DFT results

Calculations on an F atom (bonded to 2 Hf of the surface) of reacted hexafluorobutadiene (split into C4F5 (on O) and F (on Hf)) on aminated monoclinic HfO2(001), with 3.8 bridging NH2 and 3.8 bridging OH per nm² (coverage 0.95 per nm²) with r2SCAN+rVV10 (remark: the surface is metastable, as it has a lower form; other products may be lower) yield a shortest adsorbate–surface F–Hf distance of 2.08 angstrom, a longest adsorbate–surface F–Hf bond of 2.17 angstrom and a vertical offset Δz from the highest non-H atom of the pre-adsorption surface of -1.1 angstrom.